Calculated properties

At the r²SCAN level, Mo at the Σ13 (31-40)[0001] symmetric tilt grain boundary in hcp Ru (substituting for Ru 0.7 Å from the boundary plane, one solute atom per 0.83 nm²) (remark: this method missed its lab check) shows a solute segregation energy, referenced to a substitutional site in bulk Ru (negative values favour segregation) of -0.29 eV.